Q: What does RPBE give for isolated Au(ads) on biaxially strained Cu(111) (ε = −3%, compressive) (remark: not checked against measurements)?
A: The lowest hopping diffusion barrier is 0.043 eV.